At the PBEsol level, RbMgCrCl6 (P312) (spins alternating (10-10) planes) shows a volume of 28 Å³/atom.
According to HSE06, SnSiO3 (R3m) has a volume of 10 Å³/atom.
According to HSE06, Ti4CoAu8Al3 (P4/mmm) (at 8 GPa) has a volume of 16 Å³/atom.
According to PBEsol, Mg3HgN2O (P4/mmm) has a volume of 12 Å³/atom.